Computed values

We ran DFT (r2SCAN) on CuTlSb2Te4 (Cmc2_1) (temperature: 300, doping: 20) and found that its conductivity effective mass at an electron concentration of 10²⁰ cm⁻³ and 300 K is 0.32 m_e, its Nv*K* for electrons (n = 10²⁰ cm⁻³, T = 300 K) is 2.6, its n-type PF_max (best axis, 300 K, τ = 10 fs) is 11.2 μW/(cm K²), its conductivity effective mass at a hole concentration of 10²⁰ cm⁻³ and 300 K is 0.85 m_e, its complexity factor Nv*K* at a hole doping level of 10²⁰ cm⁻³ and T = 300 K is 2.4 and its best-axis power factor S²σ at optimal hole doping at 300 K for a relaxation time of 10 fs is 21.7 μW/(cm K²).
When Na2GeB3 (R-3m) (temperature: 300, doping: 20) is calculated with r²SCAN with spin-orbit coupling, the conductivity effective mass at an electron concentration of 10²⁰ cm⁻³ and 300 K is 0.61 m_e, the maximum n-type power factor at 300 K (τ = 10 fs) is 15.4 μW/(cm K²), the n-type PF_max (best axis, 300 K, τ = 10 fs) is 20.2 μW/(cm K²), the conductivity effective mass at a hole concentration of 10²⁰ cm⁻³ and 300 K is 0.82 m_e, the peak thermoelectric power factor (PF) for holes at 300 K with a constant relaxation time of 10 fs is 26.8 μW/(cm K²) and the best-axis power factor S²σ at optimal hole doping at 300 K for a relaxation time of 10 fs is 27.2 μW/(cm K²).